{"formula": "Ru5AuGa6", "sg": "Immm", "case": "neutral Ru vacancy (site 1 of 3), 24-atom cell", "xc": "r2SCAN+SOC", "mean density of states in a window of roughly ±0.4 eV centred on EF [states/eV per atom]": 0.412}
{"formula": "GeS4Sb2", "sg": "No. 160", "xc": "rev-vdW-DF2", "unit-cell parameter a [Å]": 3.864, "lattice parameter c [Å]": 37.73}
{"formula": "Co5Cr", "sg": "No. 1", "xc": "PBEsol", "remark": "doubtful", "mean density of states in a window of roughly ±0.4 eV centred on EF [states/eV per atom]": 1.244, "spin polarization near EF [%]": -7.62, "largest atomic spin magnetic moment [μB]": 1.207}
{"formula": "Au2GeSb", "sg": "No. 166", "xc": "HSE06", "mean density of states in a window of roughly ±0.2 eV centred on EF [states/eV per atom]": 0.365, "⟨vF⟩ [10⁵ m/s]": 11.80}
{"formula": "FeMn2Ni2Pd", "sg": "No. 99", "xc": "r2SCAN+rVV10", "remark": "doubtful: it includes the strain energy of another functional's geometry", "ΔEf [eV per atom]": -0.23}
{"formula": "Be2CdS3", "sg": "No. 9", "xc": "PBEsol", "hole effective mass (harmonic mean over directions) [m₀]": 0.576}
{"formula": "ZrTiS2Se2", "case": "sheet", "xc": "rev-vdW-DF2", "remark": "doubtful: it includes the strain energy of another functional's geometry", "enthalpy of mixing from the two-dimensional end members TiSSe and ZrSSe of the same structure type [meV/atom]": 23.41}
{"formula": "Sr2MgGa3Sn4", "sg": "C222", "case": "neutral Ga vacancy (5-fold site), 30-atom cell", "xc": "PBEsol", "mean density of states in a window of roughly ±0.4 eV centred on EF [states/eV per atom]": 0.421}